CH6ClNO (Pbcm) was studied in r2SCAN+rVV10, where its nitrogen electric field gradient (Vzz) equals 8.25 ×10²¹ V/m², its η of the EFG at N equals 0.31, its abs(CQ) for N equals 4.08 MHz, its frequency of the uppermost N NQR line equals 3.38 MHz, its chlorine electric field gradient (Vzz) equals -3.65 ×10²¹ V/m² and its η of the EFG at Cl equals 0.18.
KBiHg2F8 (Pmmm) was studied in r2SCAN + spin-orbit coupling, where its r2SCAN band gap with spin-orbit coupling equals 2.89 eV.
CsLaMgTe3 (Cmcm) was studied in HSE06, where its theoretical electronic band gap equals 2.5 eV.
SrCaPd2Ga2 (P-3m1) was studied in r2SCAN, where its volume-normalised absorption cross-section of a small spherical particle in water over 400–700 nm equals 37 μm²/μm³ and its volume-normalised absorption cross-section of a small spherical particle in water over 700–1350 nm equals 6.8 μm²/μm³.